Task: estimate the r2SCAN result for PtInSi (space group P4/nmm) (+1.5% uniaxial strain along [110]).
Answer: N(E) within ~0.2 eV of E_F 0.301 states/eV per atom, strain energy 1.144 meV per atom and uniaxial tensile stress (negative in compression) 1.161 GPa

Task: estimate the optB86b-vdW result for cubic Pt7Pd intermetallic (space group No. 225) (at p = 12 GPa).
Answer: N(E) within ~0.2 eV of E_F 1.783 states/eV per atom

Q: What does vdW-DF-C09 give for tetragonal La5TlSe4 (lanthanum thallium selenide) (space group No. 87)?
A: The N(E) within ~0.2 eV of E_F is 0.496 states/eV per atom.

Task: estimate the r²SCAN-L result for trigonal PdCu2Te6 (palladium copper telluride) (space group No. 162) (+1.5% (0001) biaxial strain).
Answer: N(E) within ~0.2 eV of E_F 0.544 states/eV per atom

Q: What does WC give for tetragonal Ta3Pd2 intermetallic (space group No. 139) (-3% (100) biaxial strain)?
A: The N(E) within ~0.2 eV of E_F is 0.737 states/eV per atom.

Task: estimate the BLYP result for orthorhombic VCrB2 (vanadium chromium boride) (space group No. 38) (+0.75% (001) biaxial strain).
Answer: N(E) within ~0.2 eV of E_F 0.573 states/eV per atom and average Fermi velocity 3.414 10⁵ m/s

Task: estimate the LDA (VWN) result for orthorhombic MnFe2 intermetallic (space group No. 69) (+0.8% (001) biaxial strain).
Answer: N(E) within ~0.2 eV of E_F 1.288 states/eV per atom, average Fermi velocity 2.925 10⁵ m/s, spin polarization around the Fermi energy 41.29 % and largest local magnetic moment (spin contribution) 2.036 Bohr magnetons

Task: estimate the PBEsol result for Pt2Au (space group Fd-3m).
Answer: N(E) within ~0.2 eV of E_F 0.541 states/eV per atom

Q: What does HSE06 give for tetragonal ZrRhAl5 intermetallic (space group No. 123)?
A: The N(E) within ~0.2 eV of E_F is 0.233 states/eV per atom.

Q: What does HSE06 give for phi-AgIn2 (space group I4/mcm) (+1.5% uniaxial strain along [001])?
A: The N(E) within ~0.2 eV of E_F is 0.344 states/eV per atom.

Task: estimate the r2SCAN result for trigonal Sn4CGe3 (space group No. 156) (shear strain of +1.8% between the [0001] and [1-100] directions) (remark: doubtful).
Answer: N(E) within ~0.2 eV of E_F 0.238 states/eV per atom

Q: What does r2SCAN give for tetragonal Nb2CoCu intermetallic (space group No. 139)?
A: The N(E) within ~0.2 eV of E_F is 0.849 states/eV per atom.

Task: estimate the r²SCAN+D3(BJ) result for trigonal TiPt2Se3Te3 (space group No. 157) (+2.4% (0001) biaxial strain).
Answer: N(E) within ~0.2 eV of E_F 0.159 states/eV per atom, strain energy 8.067 meV per atom and avg. in-plane stress (+ = tension) 2.149 GPa

Task: estimate the PBEsol result for Fe3Ni (space group R-3m) (remark: doubtful: two programs disagree under PBEsol).
Answer: N(E) within ~0.2 eV of E_F 1.004 states/eV per atom

Q: What does HSE06 give for tetragonal Sc2ZnSb4 (scandium zinc antimonide) (space group No. 115)?
A: The N(E) within ~0.2 eV of E_F is 0.237 states/eV per atom.

Q: What does LDA give for monoclinic Fe2Li6CuAg intermetallic (space group No. 8)?
A: The N(E) within ~0.2 eV of E_F is 0.498 states/eV per atom, the spin polarization around the Fermi energy is -22.07 % and the largest local magnetic moment (spin contribution) is 2.562 Bohr magnetons.

Q: What does r2SCAN give for orthorhombic IrCo2RuSi4 (iridium cobalt ruthenium silicide) (space group No. 47)?
A: The N(E) within ~0.2 eV of E_F is 0.379 states/eV per atom.

Q: What does LDA give for cubic CoCuAl intermetallic (space group No. 216)?
A: The N(E) within ~0.2 eV of E_F is 0.861 states/eV per atom and the average Fermi velocity is 2.940 10⁵ m/s.

Q: What does AM05 give for hexagonal Co3Si (cobalt silicide) (space group No. 194) (ε = +3% along [0001], all other strain components zero)?
A: The N(E) within ~0.2 eV of E_F is 1.224 states/eV per atom.

Q: What does LDA give for orthorhombic Ru7Pt intermetallic (space group No. 42)?
A: The N(E) within ~0.2 eV of E_F is 0.852 states/eV per atom.

Task: estimate the r2SCAN result for MnFeCo2Ni (space group Fmm2) (-1.2% biaxial strain in the (001) plane).
Answer: N(E) within ~0.2 eV of E_F 0.996 states/eV per atom, spin polarization around the Fermi energy -14.35 % and largest local magnetic moment (spin contribution) 2.550 Bohr magnetons

Q: What does vdW-DF-cx give for trigonal sodium hexafluoroiridate(IV) (space group No. 162) (at p = 7.5 GPa)?
A: The N(E) within ~0.2 eV of E_F is 0.809 states/eV per atom, the spin polarization around the Fermi energy is -96.31 % and the largest local magnetic moment (spin contribution) is 0.662 Bohr magnetons.

Task: estimate the rev-vdW-DF2 result for HfV2SSe5 (space group P3m1).
Answer: N(E) within ~0.2 eV of E_F 0.522 states/eV per atom, spin polarization around the Fermi energy 54.82 % and largest local magnetic moment (spin contribution) 1.171 Bohr magnetons

Task: estimate the MS-PBEl result for tetragonal ZrNbSi2Sb2 (space group No. 99) (using the ZrNbSi2As2 cell parameters).
Answer: N(E) within ~0.2 eV of E_F 0.226 states/eV per atom